First-principles data

r²SCAN+D3(BJ)-ATM gives Ag_{Pt} (site 1 of 4) in Pt₂Cu (P3m1) (1-in-24 replacement) an energy of substitution of 0.5 eV.
DFT (PBEsol) predicts that Ga substituting for Zn (4-fold site) in Ba2MgZn3Si4 (P-4m2) (1 in 12) has an energy of substitution of -0.2 eV.
hybrid DFT (HSE06) predicts that As_{S} (6-fold site) in AgBi₂S₃F (P2₁/m) (1-in-12 replacement) (remark: doubtful: it includes the strain energy of another functional's geometry) has an energy of substitution of 1.6 eV.
DFT (r2SCAN) predicts that F_{O} (site 6 of 8) in HfSnGe₂O₈ (Pm) (1-in-32 replacement) has an energy of substitution of 0.4 eV.
DFT (LDA) gives Pb substituting for Si (site 6 of 9) in Ge5Si9C2 (Cm) (1 in 27) (remark: doubtful: it includes the strain energy of another functional's geometry) an energy of substitution of 1.6 eV.
r²SCAN+D3(BJ)-ATM+SOC predicts that Si_{Ge} in Hf₄GeC₂Bi (P-6m2) (1-in-4 replacement) (remark: doubtful: it includes the strain energy of another functional's geometry) has an energy of substitution of 0.2 eV.
hybrid DFT (HSE06) predicts that Fe substituting for In (next to 2 N and 2 P) in In3NP2 (I-4m2) (1 in 15) has an energy of substitution of 0.4 eV.
DFT (r2SCAN) gives Os_{Ru} in RuSn₂ (I4/mcm) (1-in-8 replacement) an energy of substitution of 0.8 eV.
DFT (r2SCAN) predicts that S_{P} (site 4 of 6) in Ga₇P₆As (Cm) (1-in-12 replacement) (remark: doubtful) has an energy of substitution of 0.8 eV.
DFT (r2SCAN) predicts that Cl substituting for S (site 1 of 2) in a sheet of TiS2I2 (1 in 12) has an energy of substitution of 0.3 eV.
r²SCAN-L gives Bi_{Sb} (site 3 of 3) in Ga₆AlAs₄Sb₃ (Cm) (1-in-9 replacement) (remark: doubtful: it includes the strain energy of another functional's geometry) an energy of substitution of 0.6 eV.
MACE-MPA-0 (machine-learned potential) gives Ag_{Fe} (next to 8 Fe) in D03-ordered triiron aluminide (1-in-24 replacement) an energy of substitution of 1.9 eV.